DFT results

Q: What does r²SCAN give for Os$_4$Lu$_3$Si$_{13}$ (space group Pm-3n)?
A: The states at the Fermi level is 0.25 per eV per atom.

Q: What does r²SCAN give for Y$_7$PS$_5$ (space group C2/m)?
A: The states at the Fermi level is 0.45 per eV per atom.

Task: estimate the r2SCAN+U result for Cr2TaO6 (space group P-31m).
Answer: states at the Fermi level 0.50 per eV per atom

Q: What does r²SCAN give for Zn$_2$EuSi$_2$ (space group I4/mmm)?
A: The states at the Fermi level is 0.21 per eV per atom.

Task: estimate the r²SCAN result for PtRhCoNb (space group Pmmm).
Answer: states at the Fermi level 0.31 per eV per atom

Q: What does r²SCAN give for RhCrV (space group P4/nmm)?
A: The states at the Fermi level is 0.61 per eV per atom.

Q: What does r²SCAN give for GaInTi$_2$ (space group P4/mmm)?
A: The states at the Fermi level is 0.63 per eV per atom.

Q: What does r2SCAN+rVV10 give for BiSn$_2$Ba$_2$ (space group Cmmm)?
A: The states at the Fermi level is 0.32 per eV per atom.

Task: estimate the r2SCAN+rVV10 result for IrCoCa$_2$ (space group R3m).
Answer: states at the Fermi level 0.44 per eV per atom

Task: estimate the r²SCAN result for Rh$_5$Sc$_2$B$_2$Sb (space group P4/mbm).
Answer: states at the Fermi level 0.27 per eV per atom

Task: estimate the r2SCAN+rVV10 result for CuRhBa$_2$Sb$_2$ (space group P-6m2).
Answer: states at the Fermi level 0.72 per eV per atom

Q: What does r²SCAN give for SnPtMg (space group Pnma)?
A: The states at the Fermi level is 0.25 per eV per atom.